DFT results

compound & case & functional & remark & mean length of the stretching bonds [Å] \\
\hline
otherwise H-passivated (110) surface of Si & band of the Si-H stretch of SiH2 bonded to Cl and Si (2 modes per cell) at the reacting site before the step SiH2Cl* → SiH* + HCl(g) (at two bonded surface atoms (Si-SiH2Cl and Si-H)), 1.3 nm² cell & GGA-PBEsol & - & 1.497 \\
OH-terminated amorphous SiO$_2$ (4.1 OH nm⁻²) & band of the Hf-N stretch of N bonded to two C and Hf (mixed with the rock of CH3 bonded to C; 2 modes per cell) at the reacting site after the step O-H* + O-Hf(NEtMe)3* → (O)2Hf(NEtMe)2* + HNEtMe (earlier: Hf(NEtMe)4 binds at O-H and loses NEtMe as HNEtMe), 1.5 nm² cell & rev-vdW-DF2 & one small patch, and a learned potential made the glass; the product may have lower forms & 2.000 \\